Computed values

Task: estimate the LDA result for Sn-site Pd (Pd_Sn) in IrSn2 (space group Fm-3m) (on 1 of 16 sublattice sites).
Answer: density of states within about 0.4 eV of the Fermi energy 0.478 states/eV per atom

Q: What does r2SCAN give for neutral Lu on the Ir site (Lu_Ir) in Ir2Lu2O7 (space group Fd-3m) (calculated in a cell of 44 atoms)?
A: The density of states within about 0.4 eV of the Fermi energy is 0.414 states/eV per atom.

Task: estimate the HSE06 result for Bi-site Ge (Ge_Bi) (next to 4 Bi and 8 Th) in BiTh (space group Imma) (on 1 of 16 sublattice sites).
Answer: density of states within about 0.4 eV of the Fermi energy 0.725 states/eV per atom

Task: estimate the MACE-MPA-0 (machine-learned potential) result for La2Mn2Rh3B4 (space group Fmmm).
Answer: compression modulus 145 GPa

Q: What does PET-OMat-S (machine-learned potential) give for the Hf2Ta3(001) surface (space group C2/m) (14.5 Å thick layer)?
A: The specific surface energy is 1.95 J m⁻².

Q: What does PET-OMAD-S+D3(BJ) (machine-learned potential) give for H2S2Zr (space group C2/m)?
A: The volume is 16.9 Å3/atom.

Task: estimate the r2SCAN result for a neutral Al-on-As antisite (site 1 of 6) in In2Al5As6Sb (space group Cm) (42-atom cell).
Answer: mean outward NN displacement Δr around the defect 0.079 Å and maximum change in position of a host atom 0.101 Å

Q: What does HSE06 give for the CrIr5(010) surface (space group Cmmm) (11.4 Å thick layer)?
A: The calculated bandgap energy is 0.00 eV.

Task: estimate the GW (G0W0@r²SCAN) result for tristrontium tungstate (space group P21/c).
Answer: calculated largest energy gap near the Fermi level 4.988 eV and calculated energy separation between the highest filled and lowest empty states 4.988 eV

Q: What does HSEsol give for Ge2Ni6Si2Ti (space group Amm2)?
A: The calculated bandgap energy is 0.00 eV.

Task: estimate the r2SCAN result for Zn-site Cu (Cu_Zn) in a sheet of S2SnZn (on 1 of 8 sublattice sites).
Answer: energy of substitution 1.51 eV

Task: estimate the r2SCAN result for Fe-site Na (Na_Fe) in L12 Fe3Ge (on 1 of 24 sublattice sites).
Answer: density of states within about 0.4 eV of the Fermi energy 0.532 states/eV per atom, spin polarization near the Fermi level -12.11 %, total magnetization of the cell 61.13 μB and largest on-site spin moment 2.838 μB

Q: What does r2SCAN give for the FeInTi2(110) surface (space group P4/mmm) (8.2 Å thick layer)?
A: The work function Φ is 4.48 eV.

Task: estimate the HSE06 result for the Al2In2NP3(11-20) surface (space group P3m1) (7.7 Å thick layer).
Answer: CBM depth below vacuum 3.92 eV

Task: estimate the r2SCAN result for a neutral missing Ba atom (v_Ba) in barium cuprate (space group P3121) (vs. pure elements, 36 atoms/cell).
Answer: formation energy E_f 6.09 eV

Q: What does optPBE-vdW give for Sn-site Pb (Pb_Sn) (next to 4 Sn and 2 Te) in Sn3Te (space group P4/mmm) (on 1 of 24 sublattice sites) (remark: doubtful: it includes the strain energy of another functional's geometry)?
A: The energy of substitution is 0.03 eV.

Q: What does HSE06 give for Au-site Cd (Cd_Au) in AuY3Zn2 (space group P-3m1) (on 1 of 6 sublattice sites)?
A: The energy of substitution is 1.05 eV.

Q: What does PBEsol give for Co4Ni15Pt (space group P4/mmm)?
A: The density of states within about 0.4 eV of the Fermi energy is 1.381 states/eV per atom, the spin polarization near the Fermi level is -67.70 %, the G_H is 109.2 GPa, the E_VRH is 283.4 GPa, the elastic tensor component C11 is 324.9 GPa and the elastic tensor component C12 is 189.1 GPa.

Q: What does PBEsol give for FeO6Sr2Ta (space group P21/c) (remark: not the ground state)?
A: The net magnetization is 0.50 μB/atom.

Q: What does PET-OMat-S (machine-learned potential) give for Co2La3LuSn5 (space group Cm)?
A: The E_f is -0.59 eV atom⁻¹.

Q: What does HSE03 give for a neutral Ge vacancy in PdAl6Ge2 (space group P31m) (27-atom cell)?
A: The density of states within about 0.4 eV of the Fermi energy is 0.248 states/eV per atom.

Q: What does r²SCAN+rVV10 give for Ag6Au2Sb (space group Immm)?
A: The density of states within about 0.2 eV of the Fermi energy is 0.234 states/eV per atom.

Task: estimate the HSE06 result for the Ag2SSe2Sn(010) surface (space group Cmc21) (10.9 Å thick layer).
Answer: calculated bandgap energy 1.48 eV

Q: What does r2SCAN give for a neutral missing Sn atom (v_Sn) in CCaLa2Sn (space group P4/mmm) (vs. pure elements, 30 atoms/cell)?
A: The formation energy E_f is 3.74 eV.

Task: estimate the HSE06 result for the MoPtTi3(001) surface (space group Cmcm) (8.8 Å thick layer).
Answer: density of states within about 0.2 eV of the Fermi energy 0.510 states/eV per atom

Q: What does PBEsol+SOC give for AlNi4 (space group Imma)?
A: The net magnetization is 0.10 μB/atom.

Task: estimate the LDA result for the MgO6Zn5(100) surface (space group C2/m) (6.4 Å thick layer).
Answer: CBM depth below vacuum 4.56 eV

Task: estimate the PBE0 result for Mg6NO14W3 (space group Cm) (middle dopant pair) (remark: doubtful: it includes the strain energy of another functional's geometry).
Answer: binding energy E_b of the defect pair (negative for attraction) -1.130 eV

Q: What does SevenNet-0 (machine-learned potential) give for a neutral missing F atom (v_F) (4-fold site) in cesium strontium trifluoride (space group P4/mbm) (vs. pure elements, 40 atoms/cell)?
A: The formation energy E_f is 4.07 eV.

Q: What does r²SCAN+SOC give for the N3WY(100) surface (space group Ama2) (3.7 Å thick layer)?
A: The CBM depth below vacuum is 2.73 eV.

Q: What does optB88-vdW give for Zr5Sc3Si (space group Fmm2) (remark: doubtful: it includes the strain energy of another functional's geometry)?
A: The ΔE_mix vs. I4/mmm Sc8Si and I4/mmm Zr8Si is -4.447 meV per atom.

Task: estimate the DD-r²SCANH result for Cu-site Pd (Pd_Cu) in Be2CuGaTe4 (space group I-42m) (on 1 of 4 sublattice sites).
Answer: calculated largest energy gap near the Fermi level 0.775 eV and calculated energy separation between the highest filled and lowest empty states 0.000 eV